First-principles data

When the initial uptake of methoxo(methyl)bis(methylcyclopentadienyl)hafnium after the inhibitor 3-hexyne (100 Pa; a full layer wherever it stays) on clean W(110) surface versus an a-SiO2 surface with 4.1 OH groups per nm² (precursor supplied at 10 Pa) is calculated with transition-state theory on rev-vdW-DF2//r2SCAN+rVV10 (no better than guessing on published processes) (remark: this method missed its lab check on sticking probabilities; first steps on ideal surfaces, not a film's selectivity; one patch of a glass that a learned potential made; the reference surface relaxed to a lower form; the slab has a lower form; this approach missed its lab check on selectivity; uptake on W(110) is rough), the log10[uptake rate on W(110) / uptake rate on SiO2] at 150 °C is -22.9, the log10[uptake rate on W(110) / uptake rate on SiO2] at 250 °C is -19.2 and the log10[uptake rate on W(110) / uptake rate on SiO2] at 350 °C is -16.2.